Crystal, System, Theory, Remark, Activation barrier (from the adsorbed state) [eV], Transition-state energy (relative to the separated reactants) [eV], Reverse barrier [eV], Overall barrier (largest rise from any state to a later one) [eV]
OH-terminated amorphous SiO₂ (4.1 OH nm⁻²), "etch step (*O)3SiF + CF2(g) → (*O)2SiF-CF2-*O (CF2 inserting into the Si-O back bond), reactive Si starting with F, O, O, O neighbours at 1.58, 1.60, 1.61, 1.63 Å, losing its 1.60 Å bond, 1.45 nm² simulation cell", HSE06-D3(BJ)//r2SCAN+rVV10, "r2SCAN+rVV10 missed its lab check on barriers; one patch of a glass that a learned potential made; one site of one small amorphous model; the reference surface relaxed to a lower form; the surface is metastable, as it has a lower form", 0.58, 0.46, 0.90, 0.58